DFT results

Compound; Symmetry; Method; Mean distance from the Mo site to its 12 nearest neighbours [Å]
monoclinic Al5NiMoTi; No. 3; r2SCAN; 2.746
monoclinic Al4Co4MoNbTi2; No. 8; r2SCAN; 2.755